{"formula": "MoSeTe", "sg": "P6_3mc", "case": "ultrathin sheet, 2-layer-thick film", "xc": "sX-LDA", "remark": "doubtful", "ionization energy [eV]": 6.0}
{"formula": "ordered SrBa1.5Ca0.5NSb", "sg": "Fmmm", "xc": "r2SCAN+D3(BJ)-ATM", "average volume per atom [Å^3/atom]": 29}
{"formula": "Cu2ZnSiSe4", "sg": "Pmn2_1", "case": "arsenic-for-zinc substitution, 1/4 substitution", "xc": "LDA", "remark": "doubtful: it includes the strain energy of another functional's geometry", "energy of substitution [eV]": 2.7}
{"formula": "Cs2CaZn2Se2S2", "sg": "C2/m", "xc": "r2SCAN", "modulus of rigidity (Hill average) [GPa]": 18.15, "Young's modulus E in the Hill approximation [GPa]": 44.87, "formation energy referenced to the C2/m phases of Cs2CaZn2S4 and Cs2CaZn2Se4 [meV per atom]": 12.15, "polycrystalline Poisson's ratio ν (Hill average)": 0.236, "v_L (polycrystal) [km/s]": 3.492, "transverse acoustic velocity v_T in polycrystalline form [km/s]": 2.053}
{"formula": "MgGa", "sg": "Cmcm", "case": "indium-for-magnesium substitution, 1/12 substitution", "xc": "LDA", "remark": "doubtful: it includes the strain energy of another functional's geometry", "energy of substitution [eV]": 0.4}
{"formula": "Fe2PVO7", "case": "(010) surface slab, approximately 8 Å in thickness, {11-20}-oriented in the parent hexagonal frame, sulfur in place of the outermost oxygen", "xc": "HISS", "calculated VBM–CBM gap [eV]": 2.1}
{"formula": "MnIrCoAl(110)", "sg": "F-43m", "case": "8.3 Å thick", "xc": "PBEsol", "DOS within ~0.2 eV of E_F [states/eV per atom]": 0.919, "spin polarization near E_F [%]": 29.51, "highest spin magnetic moment among all atomic sites [μ_B]": 3.296}
{"formula": "BaPdGe2(11-20)", "sg": "R-3m", "case": "6.4 Å thick", "xc": "r2SCAN", "average nearest-neighbor distance [Å]": 2.735, "height difference between the highest and lowest nuclei in the film [Å]": 4.841, "minimum nearest-neighbour distance [Å]": 2.476}
{"formula": "V4SbSe8(001)", "sg": "F-43m", "case": "15.3 Å thick", "xc": "PET-OMat-S (machine-learned potential)", "surface energy σ [J/m^2]": 0.1}
{"formula": "Na2AgPO4", "sg": "I-42m", "case": "neutral phosphorus vacancy, simulation box of 32 atoms", "xc": "PBEsol", "total magnetic moment per cell [μ_B]": 1, "highest spin magnetic moment among all atomic sites [μ_B]": 0.177}
{"formula": "Y2O2Cl5", "sg": "Cmmm", "xc": "HSE06", "remark": "doubtful: it includes the strain energy of another functional's geometry", "formation energy per atom [eV/atom]": -1.4}
{"formula": "CuPd5In2SnSb", "sg": "Pm", "xc": "MACE-MPA-0 (machine-learned potential)", "average volume per atom [Å^3/atom]": 19}